Calculated properties

Calculations on LaMnNP [P4/nmm] (spins alternating (110) planes) with TM (remark: doubtful: it includes the strain energy of another functional's geometry) yield an energy relative to the FM-initialized state of 116.5 meV per Mn atom. Calculations on LaFe4Al8 [I4/mmm] (no spin) with PBEsol yield a DOS near E_F (about ±0.4 eV) of 0.993 states/eV per atom and a relative energy vs. the run started from ferromagnetic order of 180.4 meV per Fe atom. With r2SCAN, we obtain for monoclinic zirconium titanium tin sulfide (ZrTi2SnS8) [C2/m, no. 12] (+4.5% shear deformation between [010] and [001]) a ⟨d_NN⟩ of 2.461 Å, a min. S–1NN distance of 2.435 Å and a longest S–X distance (X = first-shell neighbor) of 2.592 Å. With HSE06, we obtain for trigonal Ti2N2S [P-3m1, no. 164] (remark: doubtful) a theoretical minimum direct energy gap of 1.402 eV. Calculations on GaAl2Sb3 [P3m1] (P3m1 order with 33% unlike pairs) with HSE06 yield an E_f of -0.3 eV per atom. With PET-MAD-S 1.6 (machine-learned potential), we obtain for tetragonal lithium gallium telluride (LiGaTe2) [I4/mcm, no. 140] a lowest zone-center optical phonon frequency (negative if imaginary) of -93.37 cm^-1. Calculations on monoclinic C3H9BrSn [P21/m, no. 11] with vdW-DF-cx (remark: doubtful) yield a directionally averaged hole effective mass (harmonic mean) of 3.008 m_0. Calculations on tetragonal Pb5GeSe3S3 [P4/mmm, no. 123] with PBEsol yield an elastic tensor component C44 of 16.82 GPa, a VRH Poisson's ratio of 0.270, a polycrystalline P-wave velocity of 3.579 km/s, a polycrystalline transverse sound velocity of 2.009 km/s and an elastic Debye temperature θ_D of 224.4 K. Calculations on monoclinic SbAs3Te6 [P21/m, no. 11] with PET-MAD-S 1.6 (machine-learned potential) yield an average volume per atom of 33 Å3/atom. Calculations on rhombohedral magnesium lutetium hafnium oxide (MgLu2HfO6) [R3, no. 146] with PBEsol (remark: doubtful) yield a directionally averaged hole effective mass (harmonic mean) of 1.296 m_0. Calculations on monoclinic Cu6V2S4TeSe3 [Cm, no. 8] (+1% biaxial strain parallel to (001), zero out-of-plane strain) with r2SCAN0 yield a theoretical E_gap of 2.5 eV. With PBEsol, we obtain for orthorhombic K4Li2AlGaP4 [I222, no. 23] (remark: doubtful) a directionally averaged hole effective mass (harmonic mean) of 1.647 m_0.